Simulation summary

| compound | space group | case | theory | result | lab value |
|---|---|---|---|---|---|
| CoPdZrSi2 | F222 | - | r²SCAN | lattice constant a 5.390 Å; lattice constant b 9.984 Å; lattice constant c 16.16 Å; density 7.164 g/cm³; mean distance to the nearest neighbour 2.397 Å | - |
| GeNi7 | P-6m2 | - | GGA-PBEsol | lattice constant a 4.939 Å; lattice constant c 4.044 Å; density 9.399 g/cm³; mean distance to the nearest neighbour 2.449 Å | - |
| Co7IrTi8 | I4/mmm | pressure: 4 GPa | r²SCAN | lattice constant a 8.435 Å; lattice constant c 5.973 Å; density 7.720 g/cm³; mean distance to the nearest neighbour 2.562 Å; shortest distance from Ti to its first shell of neighbours 2.549 Å; longest distance from Ti to its first shell of neighbours 3.032 Å | - |
| AlAs3GaIn3P2 | Pm | -0.8% uniaxial deformation along [001] | HSE | lattice constant a 7.168 Å; lattice constant b 4.146 Å; lattice constant c 16.98 Å; density 4.837 g/cm³; mean distance to the nearest neighbour 2.493 Å; shortest distance from Al to its first shell of neighbours 2.435 Å | - |
| B4FeNi7 | Cmm2 | - | GGA-PBEsol | lattice constant a 4.191 Å; lattice constant b 6.993 Å; lattice constant c 6.970 Å; density 8.290 g/cm³; mean distance to the nearest neighbour 2.107 Å; shortest distance from Ni to its first shell of neighbours 2.102 Å | - |
| Ba3Ga2Ge2 | Immm | under biaxial strain of -1.2% in the (001) plane | r²SCAN | lattice constant a 4.284 Å; lattice constant b 5.025 Å; lattice constant c 19.95 Å; density 5.387 g/cm³; mean distance to the nearest neighbour 2.931 Å; shortest distance from Ge to its first shell of neighbours 2.568 Å | - |
| Cu6TaTi2 | P6/mmm | pressure: 4.5 GPa | r²SCAN | lattice constant a 7.262 Å; lattice constant c 2.537 Å; density 9.430 g/cm³; mean distance to the nearest neighbour 2.443 Å | - |
| pilsenite (Bi4Te3) | - | - | GGA-PBEsol | lattice constant a 4.441 Å; lattice constant c 41.46 Å; density 8.572 g/cm³; mean distance to the nearest neighbour 3.094 Å | a = 4.446, c = 41.94 Å (pilsenite, X-ray diffraction), density 8.45 g/cm³ (pilsenite) |